With r²SCAN, we obtain for CoNi2 (P-3m1, trigonal) a maximum local magnetic moment of 1.99 μB, a magnetisation μ_0M of 1.21 T, a magnitude of the spin polarisation P at the Fermi energy of 72 % and a magnetic energy difference ΔE = E_other − E_FM (lowest-energy other order) of 29 meV per magnetic atom.

Calculations on beta-RbNdMo2O8 with r²SCAN yield an elastic shear modulus of 16 GPa and a Young's modulus (Y) of 40 GPa.